Simulation summary

We ran PET-OMat-S (machine-learned potential) on the point defect C_{i}^0 in ScMnGe (P31m, No. 157) (27-atom cell, chemical potentials of the pure elements) and found that its ΔE_f is 0.2 eV.

When the (11-20) surface of PdWP2 (P63/mmc) (8.5 Å film) is calculated with r2SCAN+SOC, the D(E) averaged from about 0.2 eV below to about 0.2 eV above E_F is 0.452 states/eV per atom.

We ran DD-RSH-CAM on Ca4PAsBr2 (P2/m, No. 10) (remark: doubtful: the k-points may have missed a band edge, or a crossing of bands) and found that its calculated largest energy gap near the Fermi level is 2.498 eV and its calculated gap between the highest occupied and lowest unoccupied levels is 2.498 eV.

We ran LDA on an ordered CoGe0.2Si0.8(110) slab (P4/m, No. 83) (13.6 Å thick film) and found that its D(E) averaged from about 0.2 eV below to about 0.2 eV above E_F is 0.461 states/eV per atom.